DFT results

Ca$_3$Al$_3$SbSi$_2$O$_{14}$ (P321); r²SCAN; magnetic moment 0.00 Bohr magnetons per atom
half-Heusler LiZnAs (F-43m); derived from r²SCAN and from AFQMC on cohesion (with the RPA's size correction); volume-normalised AFQMC cohesive energy 0.151 eV/Å³